Simulation summary

crystal; case; theory; remark; binding energy E_b of the carbon 1s level with respect to the vacuum level of the surface without adsorbates (calibrated to one measured line) [eV]
monoclinic HfO₂(1̄11) hydroxylated to 2.3 bridged and 2.3 terminal OH groups/nm²; "C atom (in C7H12NOZr; bonded to 3 H and N; one of 2 alike) of the adsorbed product of the step O-Zr(C5H5)(NMe2)2* + H2O → O-Zr(C5H5)(NMe2)(OH)* + HNMe2 (earlier: ZrCp(NMe2)3 binds at O-H and loses NMe2 as HNMe2), coverage 0.76 per nm²"; r²SCAN ΔSCF on r²SCAN+rVV10 geometries; "its lab check passed, but had no case like this; the product may have lower forms"; 290.36
F/a-SiO₂ at 4.1 F atoms nm⁻²; "C atom (bonded to H, 2 C and Hf; one of 5 alike) of intact adsorbed HfCp(NMe2)3, coverage 0.69 per nm²"; r²SCAN ΔSCF on r²SCAN+rVV10 geometries; "its lab check passed, but had no case like this; one small patch, and a learned potential made the glass; the surface is metastable, as it has a lower form"; 290.43